Crystal  Case  Method  Remark  Result
amorphous SiO2 surface with an OH density of 4.1 nm⁻²  reaction O-H* + Hf(NEtMe)4 → O-Hf(NEtMe)3* + HNEtMe (Hf(NEtMe)4 = tetrakis(ethylmethylamido)hafnium) at a full inhibitor layer of trimethoxy(propyl)silane (bound by Si(nPr)(OMe)3 + H* → SiC5H13O2* + CH4O; 2.8 per nm²), less one molecule per cell,, 1.45 nm² surface unit cell  ωB97M-V//r2SCAN+rVV10  not checked against measurements; crowded by its periodic images; from a constrained structure, not a true saddle; one patch of a glass that a learned potential made; the slab has a lower form  Ea from the adsorbed state 0.20 eV
Si(100)-(2×1):H with one H per dimer atom  reaction Si-H* + Ru(PhEt)(Et-chd) → Si-Ru(Et-chd)(PhEt·H)* (Ru(PhEt)(Et-chd) = (1-ethyl-1,4-cyclohexadiene)(ethylbenzene)ruthenium), 1.18 nm² surface unit cell  rev-vdW-DF2//r2SCAN+rVV10  r2SCAN+rVV10 missed its lab check on barriers; a higher saddle may lie on the way; a lower path may exist; crowded by its periodic images  Ea from the adsorbed state 1.09 eV; ΔETS (vs. separated reactants) 0.47 eV